Formula; Space group; Case; Method; Remark; Result
hydroxylated (-111) surface of monoclinic ZrO₂, with 4.5 bridging OH groups per nm²; -; "reaction [C4H11O3P]* + Ru(tmm)(CO)3 → [C4H11O3P]Ru(tmm)(CO)2* + CO (Ru(tmm)(CO)3 = tricarbonyl(trimethylenemethane)ruthenium) at a full inhibitor layer of butylphosphonic acid (bound by BuPO3H2 + OH* → PC4H10O3* + H2O; 4.5 per nm²), lateral cell area 1.33 nm², under 10 Pa of gas"; transition-state theory on HSE06-D3(BJ)//r²SCAN+rVV10; "not checked against measurements; an unconfirmed saddle; the reference layer relaxed to a lower form; the separated products may be too high; with estimated vibrations"; "log10 of the site-normalized net reaction rate in s⁻¹ at 150 °C, with competing channels neglected -22.5; log10 of the site-normalized net reaction rate in s⁻¹ at 250 °C, with competing channels neglected -18.1; log10 of the site-normalized net reaction rate in s⁻¹ at 350 °C, with competing channels neglected -15.1"
reaction SiFBr(g) → SiBr(g) + F(g); -; -; r²SCAN-D4//ωB97X-D3(BJ); not checked against measurements; BDE at 0 K 6.17 eV
full-Heusler Ga₂LiRh; -; (111) single crystal, transport along [10-1], fully diffuse surface scattering (p = 0); r²SCAN + a Boltzmann size-effect model; "not checked against measurements; its bulk resistivity comes from a calculation that missed its lab check"; "295 K resistivity of a square nanowire, 5 nm × 5 nm cross-section 33.2 μΩ-cm; 295 K resistivity of a square nanowire, 10 nm × 10 nm cross-section 24.4 μΩ-cm; 295 K resistivity of a square nanowire, 20 nm × 20 nm cross-section 20.2 μΩ-cm"
Ru(0001), with a quarter layer of O in hcp hollows (2×2), after adsorbing 15.9 F per nm²; -; 1.01 nm² cell; r²SCAN+rVV10; a rebuilt layer, which a real surface needn't reach; "initial mean Bader charge of surface Ru later bonded to 1 added F 0.20 e; mean atoms-in-molecules (AIM) Bader charge after the modification for surface Ru having 1 added F in its coordination shell 0.49 e; average length of intact back bonds to O and Ru before modification, for surface Ru that bonds to 1 added F 2.605 Å; bond distance averaged over the intact back bonds from surface Ru carrying 1 added F to its O and Ru neighbors, after modification 2.600 Å"
low-density amorphous InGaZnO₄ (4.75 g/cm³); -; Ga atom (bonded to 4 O at 1.80 to 1.93 Å), quenched sample no. 2, free of defects; LAK on r²SCAN geometries; "such values missed their lab check; a learned potential made the glass"; ⁷¹Ga quadrupole coupling constant (C_Q) 24.8 MHz
CH3NCH2 adsorbed on Si-terminated Mo3Si(110); -; -; r²SCAN+rVV10//rev-vdW-DF2; the same calculation in rev-vdW-DF2 missed its lab check on binding energies; "G_ads (harmonic), 10 Pa, 200 °C -0.35 eV; G_ads (harmonic), 10 Pa, 300 °C -0.07 eV; G_ads (harmonic), 10 Pa, 400 °C 0.21 eV"
amorphous In-Zn-O with In:Zn = 1:1; -; "O atom (bonded to 3 In and 1 Zn; 3.58 Å from the defect) at interstitial H (charge +1; as a hydroxyl; nearest metals Zn at 2.5 Å, Zn at 2.6 Å, Zn at 2.6 Å, Zn at 2.7 Å and Zn at 2.7 Å)"; r²SCAN; "not checked against measurements; a learned potential made the glass; the structure isn't a minimum in HSE06; includes a lasting rearrangement of the glass; without the cell's charged background, about 0.2 eV higher per unit of positive charge; with the core hole its sign may differ"; "initial-state O 1s core-level shift (CLS) from the mean O binding energy in the defect-free film 0.13 eV; initial-state contribution to the O 1s binding energy shift, referenced to the same atom with no defect present 0.03 eV"
amorphous SiO₂ with 4.1 OH/nm²; -; "reaction O-H* + RuO4 → O-RuO3(OH)* at a full inhibitor layer of butyl(dimethylamino)dimethylsilane (bound by SiMe2(nBu)(NMe2) + H* → SiC6H15* + C2H7N; 2.1 per nm²), less one molecule per cell,, lateral cell area 1.45 nm², under 10 Pa of gas"; transition-state theory on HSE06-D3(BJ)//r²SCAN+rVV10; "not checked against measurements; its electronic state is in doubt; one patch of a glass that a learned potential made; the product can fall back, so it assumes a further step that takes 1 s; the slab has a lower form; with estimated vibrations"; "log10 of the site-normalized net reaction rate in s⁻¹ at 150 °C, with competing channels neglected -24.5; log10 of the site-normalized net reaction rate in s⁻¹ at 250 °C, with competing channels neglected -22.2; log10 of the site-normalized net reaction rate in s⁻¹ at 350 °C, with competing channels neglected -20.5"
MoOCl₄* → MoOCl₃* + Cl* on Mo(110) precovered with 5.3 O/nm²; -; simulation cell of 1.12 nm² in the surface plane; rev-vdW-DF2; "this method puts whole depositions too far uphill; the layer rearranges into a higher form than its reference, and a lower one may exist; an adsorbed state may be short-lived; it may split as it lands"; reaction energy with each species adsorbed separately -0.87 eV
freestanding (100)-oriented monoclinic HfO₂ (P21/c) thin film with a thickness of 6 cation layers; -; adsorbate density 2 H₂O/27 Å² on each face; r²SCAN+rVV10; "not checked against measurements; sensitive to the arrangement of H; the k-mesh can miss a band edge"; "mean ionization potential (IP) of the top and bottom surfaces 7.16 eV; electron affinity E_vac − E_C (avg. of both sides) 2.43 eV; theoretical E_g (counting any surface states) 4.73 eV"
Al; No. 225; unsupported 0.46-nm-thick nanosheet with (111) faces, made, 2 monolayers, 300 K, transport along [10-1]; RPBE on rescaled r²SCAN geometries; not checked against measurements; "ballistic conductance per unit width 10.7 G₀/nm; conductance per unit cross-section in the ballistic limit 1.77 ×10¹⁵ S/m²; per-area ballistic conductance ratio (G/A)/(G/A)_bulk 1.23; CRTA conductivity divided by the bulk value at identical τ 1.09"
reaction of adsorbed N₂H₄ with adsorbed F to produce adsorbed NH₂NH and HF on the Mo/N-terminated (001) surface of β-Mo₂N; -; -; RPBE//rev-vdW-DF2; a lower minimum lies just before the saddle; activation barrier with respect to the separately adsorbed reactants 1.13 eV
the reaction CH3CNCH* → CH2CNCH* + H* on Ir(111); -; -; RPBE//rev-vdW-DF2; -; activation barrier relative to the adsorbed reactant 0.73 eV
clean Cu(111); -; "reaction HfCl4 → HfCl3* + Cl* at a full inhibitor layer of 1-octanethiol (bound by OctSH → C8H17S* + ½ H2; 6.1 per nm²), lateral cell area 1.48 nm², under 10 Pa of gas"; transition-state theory on r²SCAN+rVV10; "not checked against measurements; from a constrained structure, not a true saddle; the final products' energy is unknown; the inhibitors move aside, over an unknown barrier; with estimated vibrations"; "log10 of the site-normalized net reaction rate in s⁻¹ at 150 °C, with competing channels neglected -36.5; log10 of the site-normalized net reaction rate in s⁻¹ at 250 °C, with competing channels neglected -29.5; log10 of the site-normalized net reaction rate in s⁻¹ at 350 °C, with competing channels neglected -24.7"
H⁺ fragment ion production via e⁻ + CH₃Cl → CH₂Cl + H⁺ + 2e⁻ in the gas phase; -; -; r²SCAN-D4//ωB97X-D3(BJ); -; thermodynamic threshold (T = 0 K) 17.58 eV
a-InGaZnO (In:Ga:Zn = 1:1:2); -; "In atom (bonded to 5 O; to 6 O without the defect; 2.12 Å from the defect) at an O vacancy (charge 0; the missing O was bonded to 1 In, 1 Ga and 2 Zn; nearest metals Zn at 1.6 Å, Zn at 1.7 Å, In at 2.1 Å, Ga at 2.9 Å and Ga at 3.7 Å)"; HSE06 on r²SCAN geometries; "such values missed their lab check, which had only other elements; a learned potential made the glass; includes a lasting rearrangement of the glass"; quadrupole coupling constant C_Q of ¹¹⁵In -353 MHz